Simulation summary

compound; space group; system; functional; result
Zr2Si4C3Ge3; P3m1; -; rev-vdW-DF2; volume per atom 16.4 Å³/atom
RbMgF3; Pm-3m; on the lattice of CsMgF3; TASK; calculated min. direct gap 10.28 eV
ZnAl2; P-3m1; (0001) plane strained biaxially by -3%, remaining dimensions unchanged; PET-OMAD-S (machine-learned potential); "strain-induced change in total energy 17.40 meV atom⁻¹; ⟨σ∥⟩ (tension positive) -6.711 GPa"
V3Pd12Cu8P6; Fm-3m; -; PBE; E_form -0.15 eV atom⁻¹
TiWNi3Al3; R3m; under +1.2% shear between [11-20] and [0001]; SevenNet-l3i5 (machine-learned potential); "strain-induced change in total energy 0.232 meV atom⁻¹; tangential stress 0.460 GPa"
LaYNb2O8; C2; -1.5% axial strain in the [010] direction; r2SCAN+rVV10; "strain-induced change in total energy 1.581 meV atom⁻¹; σ_uniaxial (tensile > 0) -2.613 GPa"
RuTi; Pm-3m; -; LDA; "average DOS within approximately ±0.2 eV of the Fermi level 0.264 states/eV per atom; average Fermi velocity 7.486 10⁵ m/s; isotropic shear modulus μ (Hill approximation) 118.1 GPa; Hill-averaged Young's modulus 305.8 GPa; C11 470.1 GPa; C12 137.1 GPa"
WMoS4; P-6m2; -; optB88-vdW; E_form -1.06 eV atom⁻¹